r2SCAN predicts that a Ga atom (neighbours O at 1.83, 1.84 and 1.85 Å; H at 1.52 Å; nearest metal Ga at 2.97 Å; 1.52 Å from the defect) at an O vacancy holding one H (charge -1; as H on metal; the missing O was bonded to 1 In, 2 Ga and 1 Zn; nearest metals Zn at 1.6 Å, In at 2.0 Å, Ga at 2.3 Å, In at 3.2 Å and Ga at 3.4 Å) in amorphous InGaZnO4 of low density (5.24 g/cm³) (remark: not checked against measurements; a learned potential made the glass; it may ionize in a larger cell; metals trap two of the electrons, and in HSE06 such forms are almost never as stable as charge +1; without the cell's charged background, about 0.2 eV higher per unit of positive charge; with the core hole its sign may differ) has an initial-state Ga 1s binding energy relative to the average for gallium in the defect-free film of -0.26 eV and an initial-state Ga 1s core-level shift (CLS) from the same atom's binding energy in the pristine structure of -0.35 eV.